Computed values

Compound & System & Method & Remark & Electron-impact ionisation rate coefficient for Maxwellian electrons at kT = 2 eV [m³/s] & Electron-impact ionisation rate coefficient for Maxwellian electrons at kT = 3 eV [m³/s] & Electron-impact ionisation rate coefficient for Maxwellian electrons at kT = 5 eV [m³/s] & Electron-impact ionisation rate coefficient for Maxwellian electrons at kT = 10 eV [m³/s] \\
\hline
gaseous WF5(NEt2) & name: (diethylamido)pentafluorotungsten & binary-encounter-Bethe (BEB) theory on G0W0 levels//ωB97X-D3(BJ) & not checked against measurements & 1.7e-16 & 2e-15 & 1.8e-14 & 1.2e-13 \\
gaseous IrCp(PF3) & name: (cyclopentadienyl)(trifluorophosphine)iridium & binary-encounter-Bethe (BEB) theory on G0W0 levels//ωB97X-D3(BJ) & not checked against measurements; a ground state's spin is unsure & 1.3e-15 & 7.8e-15 & 4e-14 & 1.8e-13 \\
gaseous Fe(C4H6)(CO)2 & name: (butadiene)dicarbonyliron & binary-encounter-Bethe (BEB) theory on G0W0 levels//ωB97X-D3(BJ) & not checked against measurements; a ground state's spin is unsure & 8.6e-16 & 5.2e-15 & 2.8e-14 & 1.4e-13 \\
gaseous SiHI & name: iodosilylene & binary-encounter-Bethe (BEB) theory on G0W0 levels//ωB97X-D3(BJ) & not checked against measurements & 6.3e-16 & 4.3e-15 & 2.3e-14 & 9.5e-14 \\
gaseous ScH(tBu)2 & name: bis(tert-butyl)hydridoscandium & binary-encounter-Bethe (BEB) theory on Hartree-Fock orbitals with an ωB97M-V threshold & not checked against measurements & 1.2e-15 & 7.1e-15 & 3.9e-14 & 1.9e-13 \\
gaseous RuH(hfac)(CO)2 & name: dicarbonyl(hexafluoroacetylacetonato)hydridoruthenium & binary-encounter-Bethe (BEB) theory on Hartree-Fock orbitals with an ωB97M-V threshold & not checked against measurements & 2.4e-16 & 2.2e-15 & 1.7e-14 & 1.1e-13 \\
gaseous SiCl(NHMe) & name: chloro(methylamido)silicon & binary-encounter-Bethe (BEB) theory on G0W0 levels//ωB97X-D3(BJ) & not checked against measurements & 4.1e-16 & 3.1e-15 & 1.9e-14 & 9.4e-14 \\
gaseous BO(OH) & name: hydroxooxoboron & binary-encounter-Bethe (BEB) theory on G0W0 levels//ωB97X-D3(BJ) & not checked against measurements & 3.6e-17 & 4.5e-16 & 4e-15 & 2.6e-14 \\
gaseous FeCpH(CO) & name: carbonyl(cyclopentadienyl)hydridoiron & binary-encounter-Bethe (BEB) theory on G0W0 levels//ωB97X-D3(BJ) & not checked against measurements & 6.8e-16 & 4.6e-15 & 2.6e-14 & 1.3e-13 \\
gaseous LaCl2(SH) & name: dichloro(sulfanyl)lanthanum & binary-encounter-Bethe (BEB) theory on G0W0 levels//ωB97X-D3(BJ) & not checked against measurements & 5.8e-16 & 4.7e-15 & 2.9e-14 & 1.4e-13 \\
gaseous HfF2 & name: hafnium difluoride & binary-encounter-Bethe (BEB) theory on G0W0 levels//ωB97X-D3(BJ) & not checked against measurements; the spin-orbit correction may lower a closed shell slightly too much & 7.5e-16 & 3.7e-15 & 1.6e-14 & 6.1e-14 \\
gaseous Si(vinyl)F2 & name: difluoro(vinyl)silicon & binary-encounter-Bethe (BEB) theory on G0W0 levels//ωB97X-D3(BJ) & not checked against measurements & 1.9e-16 & 1.5e-15 & 1e-14 & 5.9e-14 \\
gaseous TiMeF3 & name: trifluoro(methyl)titanium & binary-encounter-Bethe (BEB) theory on G0W0 levels//ωB97X-D3(BJ) & not checked against measurements & 6.5e-17 & 7.9e-16 & 7.2e-15 & 4.9e-14 \\
gaseous SiHFBrI & name: bromofluoroiodosilane & binary-encounter-Bethe (BEB) theory on G0W0 levels//ωB97X-D3(BJ) & not checked against measurements & 3.9e-16 & 3.3e-15 & 2.1e-14 & 1e-13 \\
gaseous SiMe3I & name: iodotrimethylsilane & binary-encounter-Bethe (BEB) theory on G0W0 levels//ωB97X-D3(BJ) & not checked against measurements & 6.8e-16 & 5.1e-15 & 3.1e-14 & 1.5e-13 \\
gaseous GeS & name: germanium monosulfide & binary-encounter-Bethe (BEB) theory on G0W0 levels//ωB97X-D3(BJ) & not checked against measurements & 4.2e-16 & 3e-15 & 1.7e-14 & 7.3e-14 \\
gaseous BCl3(NCMe) & name: (acetonitrile)trichloroboron & binary-encounter-Bethe (BEB) theory on G0W0 levels//ωB97X-D3(BJ) & not checked against measurements & 4.6e-16 & 4e-15 & 2.6e-14 & 1.4e-13 \\
gaseous Ir(CO)(PMe3) & name: carbonyl(trimethylphosphine)iridium & binary-encounter-Bethe (BEB) theory on G0W0 levels//ωB97X-D3(BJ) & not checked against measurements & 2e-15 & 1e-14 & 4.9e-14 & 2.1e-13 \\
gaseous ZrPh(OMe)3 & name: trimethoxo(phenyl)zirconium & binary-encounter-Bethe (BEB) theory on G0W0 levels//ωB97X-D3(BJ) & not checked against measurements & 1.2e-15 & 8.7e-15 & 5.1e-14 & 2.5e-13 \\
gaseous GaMe(NCO) & name: (isocyanato)(methyl)gallium & binary-encounter-Bethe (BEB) theory on G0W0 levels//ωB97X-D3(BJ) & not checked against measurements & 3.3e-16 & 2.4e-15 & 1.4e-14 & 7.4e-14 \\
gaseous GeMe3(NEt2) & name: (diethylamino)trimethylgermane & binary-encounter-Bethe (BEB) theory on G0W0 levels//ωB97X-D3(BJ) & not checked against measurements & 8e-16 & 6e-15 & 3.8e-14 & 2e-13 \\
gaseous SiMe3(CH2Ph) & name: (benzyl)trimethylsilane & binary-encounter-Bethe (BEB) theory on G0W0 levels//ωB97X-D3(BJ) & not checked against measurements & 9.4e-16 & 7e-15 & 4.4e-14 & 2.2e-13 \\
gaseous Ru(acac)(CO)2 & name: (acetylacetonato)dicarbonylruthenium & binary-encounter-Bethe (BEB) theory on G0W0 levels//ωB97X-D3(BJ) & not checked against measurements & 9e-16 & 6.2e-15 & 3.7e-14 & 1.9e-13 \\
gaseous Zr(NH2) & name: amidozirconium & binary-encounter-Bethe (BEB) theory on G0W0 levels//ωB97X-D3(BJ) & not checked against measurements; a ground state's spin is unsure & 3.4e-15 & 1.3e-14 & 4.3e-14 & 1.3e-13 \\
gaseous AgI & name: silver monoiodide & binary-encounter-Bethe (BEB) theory on G0W0 levels//ωB97X-D3(BJ) & not checked against measurements & 9.2e-16 & 5.6e-15 & 2.7e-14 & 1.1e-13 \\
gaseous ScCl2(NEt2) & name: dichloro(diethylamido)scandium & binary-encounter-Bethe (BEB) theory on Hartree-Fock orbitals with an ωB97M-V threshold & not checked against measurements & 5.3e-16 & 4.2e-15 & 2.8e-14 & 1.5e-13 \\
gaseous TeOCl2 & name: dichlorooxotellurium & binary-encounter-Bethe (BEB) theory on G0W0 levels//ωB97X-D3(BJ) & not checked against measurements & 2.2e-16 & 2.2e-15 & 1.6e-14 & 8.7e-14 \\
gaseous SOCl2 & name: thionyl chloride & binary-encounter-Bethe (BEB) theory on G0W0 levels//ωB97X-D3(BJ) & not checked against measurements & 1.5e-16 & 1.6e-15 & 1.2e-14 & 7.1e-14 \\
gaseous Fe(C2H4)(CO)4 & name: tetracarbonyl(ethylene)iron & binary-encounter-Bethe (BEB) theory on G0W0 levels//ωB97X-D3(BJ) & not checked against measurements & 5.7e-16 & 3.9e-15 & 2.4e-14 & 1.3e-13 \\
gaseous PCl2(NEt2) & name: dichloro(diethylamino)phosphine & binary-encounter-Bethe (BEB) theory on G0W0 levels//ωB97X-D3(BJ) & not checked against measurements & 5.5e-16 & 4.7e-15 & 3.2e-14 & 1.7e-13 \\
gaseous SiMe2(NiPr2) & name: (diisopropylamido)dimethylsilicon & binary-encounter-Bethe (BEB) theory on G0W0 levels//ωB97X-D3(BJ) & not checked against measurements & 1.3e-15 & 7.8e-15 & 4.5e-14 & 2.2e-13 \\
gaseous TiCl2Br2 & name: dibromodichlorotitanium & binary-encounter-Bethe (BEB) theory on G0W0 levels//ωB97X-D3(BJ) & not checked against measurements & 3.9e-16 & 3.7e-15 & 2.6e-14 & 1.4e-13 \\